Simulation summary

According to HSE06 hybrid DFT, the vacancy–niobium complex (V(O)–Nb(Hf)) in monoclinic hafnium dioxide [No. 14] (O site surrounded by 3 Hf atoms averaging 2.08 Å away, m_tot(q = -2) = 1 μB, m_tot(q = -3) = 2 μB, q = -2 not in its ground-state configuration) (remark: a lower electronic state was found; the spin is unsure; such energies were too low in their lab check) has a vertical photoionization energy (electron release from charge -3) of 1.18 eV.